Calculated properties

reaction between adsorbed CH and one oxygen adatom giving adsorbed OH and a carbon adatom on the (10-15) face of ruthenium; harmonic transition-state theory on rev-vdW-DF2 (remark: this method missed its lab check on barriers); lg(kf/s⁻¹) at 200 °C, site-normalised, unit coverages: 1.3; lg(kf/s⁻¹) at 300 °C, site-normalised, unit coverages: 3.3; lg(kf/s⁻¹) at 400 °C, site-normalised, unit coverages: 4.7; log10 of the site-normalized backward rate constant in s⁻¹ at unit coverages, 300 °C: 6.4
CH4_ad → CH3_ad + H_ad on PtSi (011) (Si-terminated, axes b < a < c); harmonic transition-state theory on RPBE//rev-vdW-DF2; log10 kf(200 °C) in s⁻¹: -3.5; log10 kf(300 °C) in s⁻¹: -1.1; log10 kf(400 °C) in s⁻¹: 0.6; log10 of the site-normalized backward rate constant in s⁻¹ at unit coverages, 300 °C: -7.3; log10 of the reactive sticking probability at 300 °C: -14.6
reaction Cu(dmap)* → Cu(CH3N(CH3)CH2C(CH3)O)* + H* on Al-terminated θ-CuAl2(001), dmap: 1-dimethylamino-2-propoxide; harmonic transition-state theory on optB88-vdW//rev-vdW-DF2 (remark: the same calculation in rev-vdW-DF2 missed its lab check on barriers; the barrier may be too low, as DFT didn't follow the whole path); log10 kf(200 °C) in s⁻¹: -2.0; log10 kf(300 °C) in s⁻¹: 0.8; log10 kf(400 °C) in s⁻¹: 2.7; log10 of the site-normalized backward rate constant in s⁻¹ at unit coverages, 300 °C: 3.4
SiCl2CH3* → CH3* + SiCl2* on Si-terminated C54-TiSi2(111); harmonic transition-state theory on RPBE//rev-vdW-DF2; log10 kf(200 °C) in s⁻¹: 4.3; log10 kf(300 °C) in s⁻¹: 5.7; log10 kf(400 °C) in s⁻¹: 6.7; log10 of the site-normalized backward rate constant in s⁻¹ at unit coverages, 300 °C: 8.4
the reaction CO2* → CO* + O* on Co/Si-terminated CoSi2(110); harmonic transition-state theory on optB88-vdW//rev-vdW-DF2 (remark: the same calculation in rev-vdW-DF2 missed its lab check on barriers); log10 kf(200 °C) in s⁻¹: 10.9; log10 kf(300 °C) in s⁻¹: 11.4; log10 kf(400 °C) in s⁻¹: 11.8; log10 of the site-normalized backward rate constant in s⁻¹ at unit coverages, 300 °C: -5.2; log10 of the reactive sticking probability at 300 °C: -0.3
C–C bond cleavage in star-shaped C4* to give CCC* + C* on the Mo(110) surface, star-C4: three bare carbon atoms around a fourth; harmonic transition-state theory on RPBE//rev-vdW-DF2; log10 kf(200 °C) in s⁻¹: 10.1; log10 kf(300 °C) in s⁻¹: 10.7; log10 kf(400 °C) in s⁻¹: 11.1; log10 of the site-normalized backward rate constant in s⁻¹ at unit coverages, 300 °C: -2.2
decomposition of adsorbed Mo(NH)F to adsorbed MoF and NH over the Mo/N-terminated (001) surface of β-Mo2N; harmonic transition-state theory on RPBE//rev-vdW-DF2 (remark: the barrier may be far too high, as the path may not begin at the reactant's lowest pose); log10 kf(200 °C) in s⁻¹: 1.5; log10 kf(300 °C) in s⁻¹: 3.7; log10 kf(400 °C) in s⁻¹: 5.2; log10 of the site-normalized backward rate constant in s⁻¹ at unit coverages, 300 °C: 6.8
the reaction CH3OH* → CH3O* + H* on Rh(111) precovered with 6.0 CO per nm², 1.01 nm² cell; harmonic transition-state theory on optB88-vdW//rev-vdW-DF2 (remark: the same calculation in rev-vdW-DF2 missed its lab check on clean surfaces' barriers); log10 kf(200 °C) in s⁻¹: 2.7; log10 kf(300 °C) in s⁻¹: 4.6; log10 kf(400 °C) in s⁻¹: 6.0; log10 of the site-normalized backward rate constant in s⁻¹ at unit coverages, 300 °C: 4.3
dissociation of adsorbed CHNH into HCN* and H* on Al-terminated RuAl(100); harmonic transition-state theory on optB88-vdW//rev-vdW-DF2 (remark: the same calculation in rev-vdW-DF2 missed its lab check on barriers; a much lower path may exist); log10 kf(200 °C) in s⁻¹: -4.3; log10 kf(300 °C) in s⁻¹: -1.2; log10 kf(400 °C) in s⁻¹: 1.0; log10 of the site-normalized backward rate constant in s⁻¹ at unit coverages, 300 °C: 1.0
surface reaction cyclo[CH(SiCl3)CHCHCHCH](ads) → cyclo[CH(SiCl2)CHCHCHCH](ads) + Cl(ads) on CoSi(100) with mixed Co/Si termination; harmonic transition-state theory on RPBE//rev-vdW-DF2 (remark: DFT didn't follow the whole path); log10 kf(200 °C) in s⁻¹: 1.5; log10 kf(300 °C) in s⁻¹: 3.3; log10 kf(400 °C) in s⁻¹: 4.6; log10 of the site-normalized backward rate constant in s⁻¹ at unit coverages, 300 °C: -3.5; log10 of the reactive sticking probability at 300 °C: -15.5
decomposition of adsorbed CH2N(CH2)NH2 to adsorbed CH2NCH2 and adsorbed NH2 on the Ir(111) surface; harmonic transition-state theory on r²SCAN+rVV10//rev-vdW-DF2 (remark: the same calculation in rev-vdW-DF2 missed its lab check on barriers); log10 kf(200 °C) in s⁻¹: 2.4; log10 kf(300 °C) in s⁻¹: 4.6; log10 kf(400 °C) in s⁻¹: 6.2; log10 of the site-normalized backward rate constant in s⁻¹ at unit coverages, 300 °C: -2.8
SiF2N(CH3)2* → N(CH3)2* + SiF2* on Si-terminated NbSi2(10-12); harmonic transition-state theory on r²SCAN+rVV10//rev-vdW-DF2 (remark: the same calculation in rev-vdW-DF2 missed its lab check on barriers); log10 kf(200 °C) in s⁻¹: 2.4; log10 kf(300 °C) in s⁻¹: 4.4; log10 kf(400 °C) in s⁻¹: 5.8; log10 of the site-normalized backward rate constant in s⁻¹ at unit coverages, 300 °C: 7.5
reaction Ni(acac)* + H* → Ni* + Hacac* on Al/Ni-terminated NiAl(110), Hacac: acetylacetone (enol), acac: acetylacetonate; harmonic transition-state theory on rev-vdW-DF2 (remark: this method missed its lab check on barriers; the saddle is only one stage's, and another may be higher; DFT didn't follow the whole path); lg(kf/s⁻¹) at 200 °C, site-normalised, unit coverages: -2.5; lg(kf/s⁻¹) at 300 °C, site-normalised, unit coverages: 0.2; lg(kf/s⁻¹) at 400 °C, site-normalised, unit coverages: 2.1; log10 of the site-normalized backward rate constant in s⁻¹ at unit coverages, 300 °C: 12.4
the reaction CH3O* → HCHO* + H* on Al/Sc-terminated Al3Sc(111); harmonic transition-state theory on rev-vdW-DF2 (remark: this method missed its lab check on barriers); log10 kf(200 °C) in s⁻¹: 0.6; log10 kf(300 °C) in s⁻¹: 2.7; log10 kf(400 °C) in s⁻¹: 4.1; log10 of the site-normalized backward rate constant in s⁻¹ at unit coverages, 300 °C: 4.6
MoI4 + SiCl3 → MoI3 + SiCl3I reaction with all species adsorbed on Si-terminated Mo3Si(110); harmonic transition-state theory on r²SCAN+rVV10//rev-vdW-DF2 (remark: the same calculation in rev-vdW-DF2 missed its lab check on barriers); lg(kf/s⁻¹) at 200 °C, site-normalised, unit coverages: 5.9; lg(kf/s⁻¹) at 300 °C, site-normalised, unit coverages: 7.1; lg(kf/s⁻¹) at 400 °C, site-normalised, unit coverages: 7.9
cleavage of SiH3N(CH3)2* into N(CH3)2* and SiH3* on MnP-type RhSi(011) terminated by Si (axis convention b < a < c); harmonic transition-state theory on r²SCAN+rVV10//rev-vdW-DF2 (remark: the same calculation in rev-vdW-DF2 missed its lab check on barriers; it probably has a faster way to split); log10 kf(200 °C) in s⁻¹: 4.9; log10 kf(300 °C) in s⁻¹: 6.3; log10 kf(400 °C) in s⁻¹: 7.3; log10 of the site-normalized backward rate constant in s⁻¹ at unit coverages, 300 °C: 2.8; log10 of the reactive sticking probability at 300 °C: 0.0
SiCl2I2_ad → SiCl2I_ad + I_ad on IrSi (011) (Si-terminated, axes b < a < c); harmonic transition-state theory on RPBE//rev-vdW-DF2 (remark: DFT didn't follow the whole path; the reactant is unbound in this method, so this means little); log10 kf(200 °C) in s⁻¹: 10.6; log10 kf(300 °C) in s⁻¹: 10.9; log10 kf(400 °C) in s⁻¹: 11.2
reaction Ta(N(CH3)2)2(NH)* → Ta(HN(CH3)2)(N(CH3)2)N* on N-terminated ε-TaN(10-11); harmonic transition-state theory on RPBE//rev-vdW-DF2; log10 kf(200 °C) in s⁻¹: -2.4; log10 kf(300 °C) in s⁻¹: 0.3; log10 kf(400 °C) in s⁻¹: 2.2; decadic logarithm of the backward rate coefficient in s⁻¹ at 300 °C: 7.1
reaction Ir(C2H4)2(Cp)* → Ir(cyclo[CCHCHCHCH])(C2H4)2* + H* on Al/Ir-terminated IrAl(110); harmonic transition-state theory on rev-vdW-DF2 (remark: this method missed its lab check on barriers); log10 kf(200 °C) in s⁻¹: 12.7; log10 kf(300 °C) in s⁻¹: 12.6; log10 kf(400 °C) in s⁻¹: 12.6; log10 of the site-normalized backward rate constant in s⁻¹ at unit coverages, 300 °C: -5.1; log10 of the reactive sticking probability at 300 °C: -0.1
elementary step *COH → *CO + *H on the Ni/Si-terminated (010) facet of NiSi in the cell setting with b < a < c; harmonic transition-state theory on optB88-vdW//rev-vdW-DF2 (remark: the same calculation in rev-vdW-DF2 missed its lab check on barriers); log10 kf(200 °C) in s⁻¹: 8.7; log10 kf(300 °C) in s⁻¹: 9.4; log10 kf(400 °C) in s⁻¹: 9.8; log10 of the site-normalized backward rate constant in s⁻¹ at unit coverages, 300 °C: 0.9
surface dissociation step C2H6* + * → C2H5* + H* on Si/Ti-terminated Ti5Si3(0001); harmonic transition-state theory on RPBE//rev-vdW-DF2 (remark: the program warned about an electronic state; its magnetic state may differ from rev-vdW-DF2's; the reactant is unbound in this method, so this means little); log10 kf(200 °C) in s⁻¹: 4.5; log10 kf(300 °C) in s⁻¹: 5.7; log10 kf(400 °C) in s⁻¹: 6.6
the reaction Zr(N(CH3)2)4* → Zr(N(CH3)2)3* + N(CH3)2* on Si-terminated ZrSi2(021) (axes c < a < b); harmonic transition-state theory on optB88-vdW//rev-vdW-DF2 (remark: the same calculation in rev-vdW-DF2 missed its lab check on barriers); log10 kf(200 °C) in s⁻¹: 9.7; log10 kf(300 °C) in s⁻¹: 10.3; log10 kf(400 °C) in s⁻¹: 10.8; log10 of the site-normalized backward rate constant in s⁻¹ at unit coverages, 300 °C: 2.0; log10 of the reactive sticking probability at 300 °C: 0.0
the reaction HCOOH* → HCO* + OH* on W(110); harmonic transition-state theory on optB88-vdW//rev-vdW-DF2 (remark: the same calculation in rev-vdW-DF2 missed its lab check on barriers); log10 kf(200 °C) in s⁻¹: 11.4; log10 kf(300 °C) in s⁻¹: 11.8; log10 kf(400 °C) in s⁻¹: 12.0; log10 of the site-normalized backward rate constant in s⁻¹ at unit coverages, 300 °C: -1.8; log10 of the reactive sticking probability at 300 °C: 0.0
surface reaction Al(C2H5)* + H* = Al* + C2H6* on the Al/Rh-terminated (110) facet of RhAl; harmonic transition-state theory on optB88-vdW//rev-vdW-DF2 (remark: the same calculation in rev-vdW-DF2 missed its lab check on barriers); lg(kf/s⁻¹) at 200 °C, site-normalised, unit coverages: -5.7; lg(kf/s⁻¹) at 300 °C, site-normalised, unit coverages: -2.4; lg(kf/s⁻¹) at 400 °C, site-normalised, unit coverages: -0.1; log10 of the site-normalized backward rate constant in s⁻¹ at unit coverages, 300 °C: 2.3
surface reaction SiH4* + Cl* → SiH3* + HCl* on the Si-terminated NiSi2(111) surface; harmonic transition-state theory on RPBE//rev-vdW-DF2 (remark: only an estimate, as no saddle converged); lg(kf/s⁻¹) at 200 °C, site-normalised, unit coverages: -4.4; lg(kf/s⁻¹) at 300 °C, site-normalised, unit coverages: -1.7; lg(kf/s⁻¹) at 400 °C, site-normalised, unit coverages: 0.2; log10 of the site-normalized backward rate constant in s⁻¹ at unit coverages, 300 °C: 3.5
AlH2* → AlH* + H* on Pt(111); harmonic transition-state theory on RPBE//rev-vdW-DF2 (remark: a bond is so stretched that an adsorbate may be little more than its pieces); log10 kf(200 °C) in s⁻¹: 12.6; log10 kf(300 °C) in s⁻¹: 12.6; log10 kf(400 °C) in s⁻¹: 12.7
Al(C2H5)I* → AlI* + C2H5* on Al-terminated Al3Ta(110); harmonic transition-state theory on RPBE//rev-vdW-DF2 (remark: the saddle has no imaginary mode on a rigid slab); log10 kf(200 °C) in s⁻¹: 4.1; log10 kf(300 °C) in s⁻¹: 5.5; log10 kf(400 °C) in s⁻¹: 6.5
dissociation of Al(CH3CH(CH2)CH3)I2* into AlI2* and CH3CH(CH2)CH3* on Al-terminated γ-TiAl(110); harmonic transition-state theory on r²SCAN+rVV10//rev-vdW-DF2 (remark: the same calculation in rev-vdW-DF2 missed its lab check on barriers; only an estimate, as no saddle converged; the slab's lower magnetic state isn't used); log10 kf(200 °C) in s⁻¹: 9.8; log10 kf(300 °C) in s⁻¹: 10.2; log10 kf(400 °C) in s⁻¹: 10.5; log10 of the site-normalized backward rate constant in s⁻¹ at unit coverages, 300 °C: 11.1; log10 of the reactive sticking probability at 300 °C: 0.0
the reaction Ti(N(CH3)2)2Cl2* + H* → Ti(N(CH3)2)Cl2* + HN(CH3)2* on N/Ti-terminated TiN(100); harmonic transition-state theory on rev-vdW-DF2 (remark: this method missed its lab check on barriers; the saddle is only one stage's, and another may be higher; DFT didn't follow the whole path); lg(kf/s⁻¹) at 200 °C, site-normalised, unit coverages: -0.7; lg(kf/s⁻¹) at 300 °C, site-normalised, unit coverages: 1.8; lg(kf/s⁻¹) at 400 °C, site-normalised, unit coverages: 3.6; log10 of the site-normalized backward rate constant in s⁻¹ at unit coverages, 300 °C: 5.1
CH3C(CH)(CH3)N* → CH3C(CH)CH3* + N* on the Si-terminated (10-11) surface of hexagonal MoSi2; harmonic transition-state theory on optB88-vdW//rev-vdW-DF2 (remark: the same calculation in rev-vdW-DF2 missed its lab check on barriers); log10 kf(200 °C) in s⁻¹: 5.9; log10 kf(300 °C) in s⁻¹: 7.3; log10 kf(400 °C) in s⁻¹: 8.3; log10 of the site-normalized backward rate constant in s⁻¹ at unit coverages, 300 °C: 8.6
protonation of adsorbed acac by H2O* to form Hacac* and OH* on Co(0001), Hacac: acetylacetone (enol), acac: acetylacetonate; harmonic transition-state theory on r²SCAN+rVV10//rev-vdW-DF2 (remark: the same calculation in rev-vdW-DF2 missed its lab check on barriers); lg(kf/s⁻¹) at 200 °C, site-normalised, unit coverages: 6.2; lg(kf/s⁻¹) at 300 °C, site-normalised, unit coverages: 7.1; lg(kf/s⁻¹) at 400 °C, site-normalised, unit coverages: 7.8; log10 of the site-normalized backward rate constant in s⁻¹ at unit coverages, 300 °C: 8.5
CH3N(CH2)CHCHN(CH2)CH3(ads) → CH3N(CH2)CHCHN(CH2)CH2(ads) + H(ads) on Ni-terminated δ-Ni2Si(100) (axes b < a < c); harmonic transition-state theory on RPBE//rev-vdW-DF2; log10 kf(200 °C) in s⁻¹: 1.4; log10 kf(300 °C) in s⁻¹: 3.4; log10 kf(400 °C) in s⁻¹: 4.8; log10 of the site-normalized backward rate constant in s⁻¹ at unit coverages, 300 °C: 8.8